First-principles data

At the RPBE//rev-vdW-DF2 level, the reaction NiCp(NO)* → Ni(Cp)* + NO* on Ni/Si-terminated NiSi(010) (axes b < a < c) shows an E_TS − E_IS, with the adsorbed reactant as initial state of 0.30 eV and a transition-state energy relative to the gas-phase reactant of -1.03 eV. At the r²SCAN level, Co_Al at the Σ5 (310)[001] STGB of CsCl-type RuAl (1 solute atom per 0.84 nm²) (remark: not checked against measurements) shows a minimum segregation energy over all sites, relative to a substitutional site in bulk RuAl (negative if bound) of -0.24 eV. According to rev-vdW-DF2 on r2SCAN+rVV10 geometries, one triplet O2 molecule in amorphous SiO2 of ordinary density, built by bond switching (at one cell's bottleneck, in a ring of 7 Si and 7 O atoms, centred 2.46 Å from the nearest atom of the undisturbed glass, closest contact O to O 2.52 Å) (remark: the same calculation in r2SCAN+rVV10 missed its lab check on average over such films; the glass is a bond-switching model; the search can miss sites where the gas takes an electron or reacts; a structure isn't fully relaxed) has a diffusion energy barrier ΔE_diff (top of the easiest pathway through the glass, with the lowest-energy site as zero) of 0.78 eV. At the ωB97M-V//r2SCAN+rVV10 level, CH₂F₂ adsorbed on H-terminated Si(100)-(2×1) with one H per dimer atom (associative (non-dissociative) adsorption at 0.85 nm⁻²) (remark: not checked against measurements) shows an E_ad (negative values indicate attraction to the surface) of -0.25 eV.